Computed values

DFT (r2SCAN) gives rock-salt SnAs in Fm-3m a G-modulus of 43 GPa and a Young's modulus (Y) of 107 GPa.

DFT (r2SCAN) predicts that the (112) surface of NiCu3 in Cmmm has an E_vac − EF of 4.74 eV.

perturbation theory (r2SCAN) gives Ag2In2SiSe6 in Cc an optical dielectric constant (AMSET input) of 7.3.

DFT (r2SCAN) gives H2 Na2 Pd1 in I4/mmm a r2SCAN square-wire resistivity ρ (w = 8 nm, T = 300 K, any SOC correction included) of 67.4 μΩ-cm, a r2SCAN Drude scattering time τ of electrons at 300 K, including any SOC correction of 47.0 fs, a phonon-limited electrical resistivity at 77 K from the Ziman formula of 4.49 μΩ-cm, a Drude plasma frequency from r2SCAN, SOC-corrected where applicable of 1.69 eV, a r2SCAN phonon-limited temperature coefficient of resistivity α at 300 K with any correction for spin-orbit coupling of 0.499 % per K and a r2SCAN electrical resistivity anisotropy ratio (max/min, including any SOC correction) of 13.40.

r2SCAN+rVV10 gives Ca2 Se1 Te1 in R3m a G-modulus of 4 GPa and a Young's modulus (Y) of 12 GPa.

r2SCAN+rVV10 predicts that Na2(C3H6O4SCl)2·H2O in C2/c has a ΔHf of -0.84 eV atom⁻¹.

r2SCAN+rVV10 gives Pd7 Se2 in P21/c an intermediate principal plasma energy normalized to the largest of 0.99, a flat-surface solar absorptance of 43 %, a visible light transmittance of a film 10 nm thick of 27 %, a Q_LSP (−ε′/ε″) at 633 nm of 0.06, a reflectance at 633 nm of 53 % and a reflectance difference between polarizations at 633 nm of 3 points.

DFT (r2SCAN) gives Au1 Ni1 Sb4 in P21/c a volume of 22.8 Å³/atom.